1. amorphous Ga-Zn oxide (Ga:Zn = 1:5), Ga atom (bonded to 4 O; 3.85 Å from the defect) at an O vacancy (charge 0; the missing O was bonded to 4 Zn; nearest metals Zn at 1.6 Å, Zn at 1.7 Å, Zn at 1.7 Å, Zn at 1.9 Å and Zn at 3.7 Å): r2SCAN (remark: not checked against measurements; a learned potential made the glass; with the core hole its sign may differ) initial-state Ga 1s binding-energy shift (relative to its element's mean in the defect-free film) 0.17 eV, initial-state Ga 1s binding-energy shift (relative to the same atom without the defect) 0.04 eV
2. a-InGaZnO4, O atom (neighbours Ga at 1.85 Å (which has 4 O), Zn at 2.10 Å (4 O), Zn at 2.14 Å (5 O), In at 2.22 Å (4 O); 2.32 Å from the defect) at an O vacancy (charge 0; the missing O was bonded to 2 In, 1 Ga and 1 Zn; nearest metals In at 2.0 Å, In at 2.1 Å, Ga at 2.4 Å, Zn at 2.4 Å and In at 3.2 Å): r2SCAN ΔSCF (remark: not checked against measurements; a learned potential made the glass) core-level O 1s binding-energy shift (relative to its element's mean in the defect-free film) 0.04 eV
3. amorphous Zr2Al2O7, reaction Zr-O + H2O → Zr-OH + H-O of one molecule with one Zr-O bond, at one 2.06 Å bond picked as typical, with the attacked Zr bonded to 8 O, and the leaving O to 3 Zr at angles of 111° and 121° to the bond, at the transition state: r2SCAN+rVV10 (remark: a learned potential made the glass; other bonds change too; the highest of 2 saddles; the attacked bond doesn't fully break; a higher saddle may lie on the way) distance from the attacked Zr to the leaving O 2.12 Å, distance from the attacked Zr to the molecule's O 2.28 Å, distance from the molecule's O to the transferred H 1.99 Å, distance from the leaving O to the transferred H 0.97 Å
4. clean silicon (001) surface with a 2×1 reconstruction, reaction PH2C(CH3)3(g) → PHC(CH3)3* + H* (dissociative adsorption) at neighbouring atoms of two dimers in one row (bare Si and bare Si), 2.36 nm² cell: HSE06-D3(BJ)//r2SCAN+rVV10 (remark: not checked against measurements) adsorption energy before reaction (negative if bound) -2.02 eV
5. gaseous GeH3(tBu), name: (tert-butyl)germane: ωB97M-V//ωB97X-D3(BJ) change in the cation's energy on relaxing from the neutral's geometry -0.97 eV
6. wurtzite AlN with La on 8.33% of the cation sites, (0001) film at +2% biaxial strain, one quasi-random Al44La4N48 cell: r2SCAN+rVV10 effective coordination number of Al 3.9, mean bond length of Al 1.921 Å, effective coordination number of La 4.2, mean bond length of La 2.341 Å, effective coordination number of N 3.7, mean bond length of N 1.926 Å
7. c-In2O3, Cr on the In site, charge +1, spin 1, on the In site with 6 O at a mean 2.19 Å, about C2 symmetry, nucleus: In with 6 O at 2.16 to 2.30 Å, 3.79 Å from the atom with the most spin, mean of 2 alike: HSE06 (remark: the isotropic part lacks core polarization) isotropic ¹¹⁵In hyperfine coupling a 10.4 MHz, axial ¹¹⁵In hyperfine coupling b (A∥ = a + 2b) 0.46 MHz
8. TiTaN2 (space group I41/amd), W on Ta's site, an ordered alloy: PBEsol on r2SCAN geometries (remark: not checked against measurements) solution energy (against bulk W and bulk Ta) 2.35 eV